According to PBEsol on r2SCAN+rVV10 geometries, a free-standing (01-11) film of 6 cation layers cut from hexagonal (P-3m1) La2O3 (indices based on a 3.9 × 3.9 × 6.1 Å unit cell, 2×1 supercell, coverage of 1 H2O per 55 Å² on each side) (remark: not checked against measurements) has an energy relative to the bulk hexagonal (P-3m1) phase and free H2O at 0 K of 73.8 meV per cation.